Simulation summary

When Au at the vanadium position in V2N in P-31m is calculated with RPBE on r²SCAN geometries (remark: not checked against measurements), the heat of solution of gold (references: bulk Au and bulk V) is 4.20 eV.